First-principles data

NpCuPO in P4/nmm, (100) surface, 5.6 Å film by SevenNet-0 (machine-learned potential) → surface energy 1.2 J/m2